monoclinic NbWGe2Si2 [Cm, No. 8], -1% biaxial strain in the (001) plane by revPBE → DOS within ~0.2 eV of E_F 0.275 states/eV per atom
GaAl5N3As3 [P3m1] by DFT (LDA) (remark: doubtful: it includes the strain energy of another functional's geometry) → formation energy from the elements -0.69 eV atom⁻¹